DFT results

| compound | symmetry | case | functional | remark | result | lab value |
|---|---|---|---|---|---|---|
| CoFe<sub>5</sub>Pd<sub>2</sub>Pt<sub>2</sub> | Pmm2 | - | EAM (force field) | - | polycrystalline shear wave velocity 2.028 km/s; θ<sub>D</sub> from the mean sound velocity 291.7 K | - |
| calcite-type ferric borate | R-3c | - | r²SCAN50 | - | theoretical width of the largest electronic gap close to E<sub>F</sub> 8.485 eV; theoretical occupied-unoccupied gap 8.485 eV; largest single-site spin moment (m<sub>max</sub>) 4.452 μ_B | ordered moment 4.7 μB (for Fe, 77 K) |
| Fe3B7O13Cl | R3c | neutral B vacancy (site 3 of 3), 48-atom cell, from the pure elements | LDA | doubtful: it includes the strain energy of another functional's geometry | E<sub>f</sub> 5.08 eV | - |
| Al<sub>2</sub>InNi<sub>3</sub> (110) | P4/mmm | 4.1 Å thick film | HSE06 | - | WF 4.60 eV | - |
| ordered Rb0.5K0.5CdAs | P-3m1, No. 164 | (11-20) slab, 9.0 Å thick | HSE06 | - | E<sub>surf</sub> 0.41 J/m² | - |
| GaAl4B3N8 | Cm | neutral Al vacancy (site 4 of 4), 32-atom cell | CAM-B3LYP | doubtful: the moment doesn't fit the electron count, so bands are partly filled on this k-mesh | theoretical width of the largest electronic gap close to E<sub>F</sub> 3.142 eV; theoretical occupied-unoccupied gap 0.000 eV; total magnetization of the cell 2 μ_B; largest single-site spin moment (m<sub>max</sub>) 0.634 μ_B | - |
| Pd<sub>7</sub>Ta | C2/m | gold on the palladium site (next to 8 Pd and 4 Ta), 1/28 substitution | r2SCAN | - | cell length a 5.611 Å; unit cell dimension b 5.610 Å; lattice parameter c 8.209 Å; mean dopant–neighbour distance over the 12 closest atoms 2.772 Å; volumetric strain based on volume per atom 0.587 % | - |
| CoS<sub>3</sub>V | P2<sub>1</sub>/m | neutral missing sulfur atom (4-fold site), relative to the pure elements, supercell of 30 atoms | LDA | doubtful: it includes the strain energy of another functional's geometry | E<sub>f</sub> 2.92 eV | - |
| Na2Li2CaBi2 | R-3m | (11-20) surface, 12.3 Å film | LDA | - | ionisation energy 3.94 eV | - |
| CuSn4 | P4/nbm | (101) surface, 8.6 Å film | r²SCAN+SOC | - | WF 4.12 eV | - |
| K<sub>2</sub>O<sub>6</sub>SnTe | R3 | neutral native tellurium interstitial, supercell of 30 atoms | r²SCAN+D3(BJ) | - | theoretical width of the largest electronic gap close to E<sub>F</sub> 2.371 eV; theoretical occupied-unoccupied gap 0.692 eV | - |
| Bi<sub>2</sub>PbPo<sub>4</sub> | R-3m | atomically thin sheet, 1-layer-thick film | HISS | - | theoretical band-gap energy 0.94 eV | - |
| AgAu<sub>2</sub>Sn<sub>4</sub> (10-11) | R-3m | 11.6 Å thick film | LDA | doubtful: it includes the strain energy of another functional's geometry | E<sub>surf</sub> 0.73 J/m² | - |
| Al<sub>3</sub>Ga<sub>3</sub>Mn<sub>2</sub> | C222 | - | SevenNet-0 (machine-learned potential) | - | formation energy from the elements -0.12 eV per atom | - |
| Fe<sub>6</sub>GaN<sub>2</sub>Ni | Fm-3m | neutral nickel-on-gallium antisite defect, supercell of 40 atoms | LDA | - | N(E) within ~0.4 eV of E<sub>F</sub> 1.140 states/eV per atom; spin polarization P close to the Fermi level -10.28 %; total magnetization of the cell 32.36 μ_B; largest single-site spin moment (m<sub>max</sub>) 1.265 μ_B | - |
| CdMg<sub>2</sub>O<sub>5</sub>Zn<sub>2</sub> | I-4m2 | lithium on the cadmium site, 1/5 substitution | HSE12 | doubtful | total magnetization of the cell 1 μ_B | - |